First-principles data

Compound, Symmetry, Method, Result, measured
CrF2, P4_2/mnm, r2SCAN+U, largest atom-resolved magnetic moment 3.16 μB; magnetisation μ0M 1.12 T; ferromagnetic stabilization energy relative to the lowest competing magnetic order 3 meV per magnetic atom, "CrF2 (P21/c): ordered moment 3.96 μB (for Cr, 4.2 K)"
TiV4GeB2, I4/mcm, r²SCAN, largest atom-resolved magnetic moment 0.52 μB; magnetisation μ0M 0.00 T; unsigned degree of spin polarisation at EF 0.00 %; ferromagnetic stabilization energy relative to the lowest competing magnetic order -5 meV per magnetic atom, -